Simulation summary

Within SOGGA, orthorhombic Ba₃CdO₄ (Cmmm) (on the lattice of Ba3SrO4) is found to have a lowest zone-center optical phonon frequency (negative if imaginary) of -124.2 cm^-1, an average electronic part of the relative permittivity of 5.104 and a n_∞ (orientational average) of 2.259. Within GGA-PBEsol, trigonal SrSc₂ZrO₆ (P3̄m1) is found to have a lowest zone-center optical phonon frequency (negative if imaginary) of 65.25 cm^-1, an average electronic part of the relative permittivity of 4.452, a c-axis lattice thermal conductivity at 300 K of 3.613 W/(m·K), a n_∞ (orientational average) of 2.110 and a birefringence (n_e − n_o) of 0.066. CuNi2Co3 (P4/mmm) was studied in r²SCAN, where its lowest zone-center optical phonon frequency (negative if imaginary) equals 102.0 cm^-1. tetragonal CaRu₂P₂ (I4/mmm) was studied in GGA-PBEsol, where its lowest zone-center optical phonon frequency (negative if imaginary) equals 164.6 cm^-1. Within GGA-PBEsol, AlB2-type NbB2 (P6/mmm) is found to have a lowest zone-center optical phonon frequency (negative if imaginary) of 437.9 cm^-1. rhombohedral mercuric selenide (R3m) was studied in r²SCAN, where its lowest zone-center optical phonon frequency (negative if imaginary) equals 15.09 cm^-1. Within DFT-LDA, CuCN (R3m) (remark: doubtful: it relaxed to a cell whose proportions differ from the given one's by over 8%) is found to have a lowest zone-center optical phonon frequency (negative if imaginary) of 115.3 cm^-1. cubic PtAlSi (F4̄3m) was studied in HSE, where its lowest zone-center optical phonon frequency (negative if imaginary) equals 246.0 cm^-1. orthorhombic Zr₂Co₂Ag (Immm) (-1.5% biaxial strain in the (001) plane) was studied in r²SCAN, where its lowest zone-center optical phonon frequency (negative if imaginary) equals 109.3 cm^-1. Within GGA-PBEsol, Sr2SnO4 (Cmce) (at 5 GPa) is found to have a lowest zone-center optical phonon frequency (negative if imaginary) of 31.42 cm^-1. Within r²SCAN, CaLaAgSeTe2 (Cmcm) (on the lattice of SrLaAgSeTe2) is found to have a lowest zone-center optical phonon frequency (negative if imaginary) of 37.37 cm^-1. Within BEEF-vdW, tetragonal LaAgIn₃ (I4mm) is found to have a lowest zone-center optical phonon frequency (negative if imaginary) of 43.18 cm^-1. Within GGA-PBEsol, hexagonal Au₅Cd (P6̄2m) is found to have a lowest zone-center optical phonon frequency (negative if imaginary) of 50.83 cm^-1, a 300 K lattice-scattering resistivity in the basal plane of 4.716 μΩ-cm, a ρ_ph(300 K) along c of 3.992 μΩ-cm, a λ of 0.239 and an electronic mean free path at T = 300 K of 22.13 nm. TiAu2 (I4/mmm) (+1.6% uniaxial strain along [100]) was studied in r²SCAN, where its lowest zone-center optical phonon frequency (negative if imaginary) equals 113.9 cm^-1. Within GGA-PBEsol, orthorhombic iron monoboride (Cmcm) (+2.25% shear strain between [100] and [001]) is found to have a lowest zone-center optical phonon frequency (negative if imaginary) of 231.2 cm^-1. In the lab, unstrained NaAlO2 (Pna21) shows a refractive index of 1.566 (at 589 nm). Within r²SCAN, tetragonal sodium metaaluminate (I4̄2d) (on the lattice of NaGaO2) is found to have a lowest zone-center optical phonon frequency (negative if imaginary) of 105.4 cm^-1, an average electronic part of the relative permittivity of 2.517, a n_∞ (orientational average) of 1.587 and a birefringence (n_e − n_o) of 0.019. Rb2NaBeF6 (Fm-3m) was studied in GGA-PBEsol, where its lowest zone-center optical phonon frequency (negative if imaginary) equals 98.41 cm^-1. tetragonal Ga₂Se₂Te (I4₁md) was studied in GGA-PBEsol, where its lowest zone-center optical phonon frequency (negative if imaginary) equals 38.72 cm^-1, its average electronic part of the relative permittivity equals 7.344, its n_∞ (orientational average) equals 2.710 and its birefringence (n_e − n_o) equals -0.121. tetragonal LaLu₂In (P4/mmm) was studied in r²SCAN, where its lowest zone-center optical phonon frequency (negative if imaginary) equals 68.91 cm^-1. Na3H2At (I4/mmm) (+2% biaxial strain in the (001) plane, other dimensions held) was studied in GGA-PBEsol, where its lowest zone-center optical phonon frequency (negative if imaginary) equals 59.18 cm^-1, its average electronic part of the relative permittivity equals 3.807, its n_∞ (orientational average) equals 1.951 and its birefringence (n_e − n_o) equals 0.016. cuprite (dicopper oxide) was studied in HSE, where its lowest zone-center optical phonon frequency (negative if imaginary) equals 91.30 cm^-1. Within r²SCAN, orthorhombic Sr₂OIBr (Ima2) (+1.5% biaxial strain in the (100) plane) is found to have a lowest zone-center optical phonon frequency (negative if imaginary) of 32.95 cm^-1, an average electronic part of the relative permittivity of 3.340 and a n_∞ (orientational average) of 1.828. Within GGA-PBEsol, rhombohedral LiCa₂AgBr₆ (R3) is found to have a lowest zone-center optical phonon frequency (negative if imaginary) of 44.74 cm^-1, an average electronic part of the relative permittivity of 3.728, a n_∞ (orientational average) of 1.931 and a birefringence (n_e − n_o) of 0.003. Zr3C2 (P-3m1) (+0.75% biaxial strain in the (11-20) plane) was studied in GGA-PBEsol, where its lowest zone-center optical phonon frequency (negative if imaginary) equals 122.0 cm^-1. tetragonal LiMgAgTe₂ (I4̄m2) was studied in PET-OMat-S (machine-learned potential), where its lowest zone-center optical phonon frequency (negative if imaginary) equals -137.6 cm^-1. Within PET-OMat-S (machine-learned potential), hexagonal Ti₆Si₂P (P6̄2m) is found to have a lowest zone-center optical phonon frequency (negative if imaginary) of 165.9 cm^-1. tetragonal Ba₂AgAu₄Bi₃ (P4̄m2) was studied in PET-OMAD-S (machine-learned potential), where its lowest zone-center optical phonon frequency (negative if imaginary) equals -39.58 cm^-1. Within SevenNet-0 (machine-learned potential), LaAlIn2O6 (R-3) is found to have a lowest zone-center optical phonon frequency (negative if imaginary) of 105.4 cm^-1. Within GGA-PBEsol, rhombohedral AlBN₂ (R3m) (+3% biaxial strain in the (0001) plane) is found to have a lowest zone-center optical phonon frequency (negative if imaginary) of 298.2 cm^-1. trigonal CaClI (P3m1) was studied in r²SCAN+rVV10, where its lowest zone-center optical phonon frequency (negative if imaginary) equals 106.5 cm^-1. monoclinic Y₂Sc₂Se₃S (Pm) (-2% biaxial strain in the (001) plane) was studied in r²SCAN, where its lowest zone-center optical phonon frequency (negative if imaginary) equals 102.1 cm^-1. hexagonal Ni₃Ge (P6₃/mmc) (+2.4% uniaxial strain along [1-100], other dimensions held) was studied in PET-OMat-S (machine-learned potential), where its lowest zone-center optical phonon frequency (negative if imaginary) equals 14.78 cm^-1.